First-principles data

| Crystal | Method | Remark | Al_Mo–V_Mo pair migration barrier along [-111] [eV] | Al_Mo–V_Mo pair migration barrier along [2-57] [eV] | Activation energy for migration of the Al interstitial or interstitialcy along [-111] [eV] | Activation energy for migration of the Al interstitial or interstitialcy along [2-57] [eV] |
|---|---|---|---|---|---|---|
| Al diffusion along the Σ13 (431)[-111] symmetric tilt grain boundary in bcc Mo | PBEsol | the same calculation in r2SCAN missed its lab check | 0.97 | 1.21 | 0.85 | 1.51 |